{"compound": "the reaction NH2NH* → NH2N* + H* on Ru(10-11)", "method": "harmonic transition-state theory on r2SCAN+rVV10//rev-vdW-DF2", "remark": "the same calculation in rev-vdW-DF2 missed its lab check on barriers", "log10 of the forward rate constant in s⁻¹ at 200 °C": 1.5, "log10 of the forward rate constant in s⁻¹ at 300 °C": 3.7, "log10 of the forward rate constant in s⁻¹ at 400 °C": 5.3, "log10 k_b (s⁻¹ per site, unit coverages) at 300 °C": -0.2}
{"compound": "the reaction SiCl2F2* → SiCl2F* + F* on Ni/Si-terminated NiSi(111)", "method": "harmonic transition-state theory on r2SCAN+rVV10//rev-vdW-DF2", "remark": "the same calculation in rev-vdW-DF2 missed its lab check on barriers; the saddle is mainly another motion than the bond's breaking", "log10 of the forward rate constant in s⁻¹ at 200 °C": 3.4, "log10 of the forward rate constant in s⁻¹ at 300 °C": 4.9, "log10 of the forward rate constant in s⁻¹ at 400 °C": 5.9, "log10 k_b (s⁻¹ per site, unit coverages) at 300 °C": -6.4, "log10 of the reaction probability per incident gas molecule at 300 °C": -8.3}
{"compound": "loss of one H atom from adsorbed CH3N(CH)CH3 to the W(110) surface, leaving CH3N(C)CH3* and H*", "method": "harmonic transition-state theory on optB88-vdW//rev-vdW-DF2", "remark": "the same calculation in rev-vdW-DF2 missed its lab check on barriers", "log10 of the forward rate constant in s⁻¹ at 200 °C": 10.0, "log10 of the forward rate constant in s⁻¹ at 300 °C": 10.6, "log10 of the forward rate constant in s⁻¹ at 400 °C": 11.1, "log10 k_b (s⁻¹ per site, unit coverages) at 300 °C": 4.7}
{"compound": "loss of one Br atom from adsorbed MoO2Br to the Mo(111) surface, leaving MoO2* and Br*", "method": "harmonic transition-state theory on optB88-vdW//rev-vdW-DF2", "remark": "the same calculation in rev-vdW-DF2 missed its lab check on barriers", "log10 of the forward rate constant in s⁻¹ at 200 °C": 10.6, "log10 of the forward rate constant in s⁻¹ at 300 °C": 11.0, "log10 of the forward rate constant in s⁻¹ at 400 °C": 11.2, "log10 k_b (s⁻¹ per site, unit coverages) at 300 °C": 8.6}
{"compound": "dissociation of adsorbed C2H6 into 2 adsorbed CH3 on Si-terminated TiSi(210) (b < c < a setting)", "method": "harmonic transition-state theory on rev-vdW-DF2", "remark": "this method missed its lab check on barriers", "log10 of the forward rate constant in s⁻¹ at 200 °C": -12.8, "log10 of the forward rate constant in s⁻¹ at 300 °C": -8.5, "log10 of the forward rate constant in s⁻¹ at 400 °C": -5.5, "log10 k_b (s⁻¹ per site, unit coverages) at 300 °C": -3.9, "log10 of the reaction probability per incident gas molecule at 300 °C": -20.5}
{"compound": "reaction Cu(hfac)(cod)* → Cu(cod)* + hfac* on Cu(111)", "system": "cod: 1,5-cyclooctadiene, hfac: hexafluoroacetylacetonate", "method": "harmonic transition-state theory on r2SCAN+rVV10//rev-vdW-DF2", "remark": "the same calculation in rev-vdW-DF2 missed its lab check on barriers; no saddle was found on the path", "log10 of the forward rate constant in s⁻¹ at 200 °C": 13.0, "log10 of the forward rate constant in s⁻¹ at 300 °C": 13.1, "log10 of the forward rate constant in s⁻¹ at 400 °C": 13.1, "log10 of the reaction probability per incident gas molecule at 300 °C": 0.0}
{"compound": "the reaction Ni(Cp)* + H* → Ni* + CpH* on Ni(111)", "method": "harmonic transition-state theory on rev-vdW-DF2", "remark": "this method missed its lab check on barriers; a lower path, on which other bonds change too, may exist; only an estimate, as no saddle converged", "common logarithm of the rate constant of the forward reaction in s⁻¹ per site, at 200 °C and unit coverages": -1.3, "common logarithm of the rate constant of the forward reaction in s⁻¹ per site, at 300 °C and unit coverages": 1.1, "common logarithm of the rate constant of the forward reaction in s⁻¹ per site, at 400 °C and unit coverages": 2.7, "log10 k_b (s⁻¹ per site, unit coverages) at 300 °C": 9.0}
{"compound": "H loss from CH3CCH* to give CH2CCH* and H* on the Si-terminated (10-11) facet of hexagonal-phase MoSi2", "method": "harmonic transition-state theory on optB88-vdW//rev-vdW-DF2", "remark": "the same calculation in rev-vdW-DF2 missed its lab check on barriers", "log10 of the forward rate constant in s⁻¹ at 200 °C": 6.8, "log10 of the forward rate constant in s⁻¹ at 300 °C": 7.9, "log10 of the forward rate constant in s⁻¹ at 400 °C": 8.6, "log10 k_b (s⁻¹ per site, unit coverages) at 300 °C": 6.9, "log10 of the reaction probability per incident gas molecule at 300 °C": 0.0}
{"compound": "the reaction AlH(CH3)2F* → Al(CH3)2F* + H* on Al-terminated RuAl(100)", "method": "harmonic transition-state theory on rev-vdW-DF2", "remark": "this method missed its lab check on barriers; only an estimate, as no saddle converged", "log10 of the forward rate constant in s⁻¹ at 200 °C": 5.8, "log10 of the forward rate constant in s⁻¹ at 300 °C": 7.1, "log10 of the forward rate constant in s⁻¹ at 400 °C": 8.0, "log10 k_b (s⁻¹ per site, unit coverages) at 300 °C": 9.7}
{"compound": "Mo(C6H6)(NH2)* dissociation to Mo(NH2)* + C6H6* on β-Mo2N(001) (Mo/N termination)", "method": "harmonic transition-state theory on rev-vdW-DF2", "remark": "this method missed its lab check on barriers; DFT didn't follow the whole path", "log10 of the forward rate constant in s⁻¹ at 200 °C": 3.6, "log10 of the forward rate constant in s⁻¹ at 300 °C": 5.2, "log10 of the forward rate constant in s⁻¹ at 400 °C": 6.4, "log10 k_b (s⁻¹ per site, unit coverages) at 300 °C": 2.7}
{"compound": "SiCl2OC(CH3)(CHC(CH3)(O))(ads) → acac(ads) + SiCl2(ads) on CoSi(100) (Co/Si-terminated)", "system": "acac: acetylacetonate", "method": "harmonic transition-state theory on rev-vdW-DF2", "remark": "this method missed its lab check on barriers", "log10 of the forward rate constant in s⁻¹ at 200 °C": 6.7, "log10 of the forward rate constant in s⁻¹ at 300 °C": 7.8, "log10 of the forward rate constant in s⁻¹ at 400 °C": 8.7, "log10 k_b (s⁻¹ per site, unit coverages) at 300 °C": 12.4}
{"compound": "CH3C(O)NC(ads) → CH3CO(ads) + CN(ads) on Rh(111)", "method": "harmonic transition-state theory on RPBE//rev-vdW-DF2", "log10 of the forward rate constant in s⁻¹ at 200 °C": -1.2, "log10 of the forward rate constant in s⁻¹ at 300 °C": 1.1, "log10 of the forward rate constant in s⁻¹ at 400 °C": 2.8, "log10 k_b (s⁻¹ per site, unit coverages) at 300 °C": 4.2}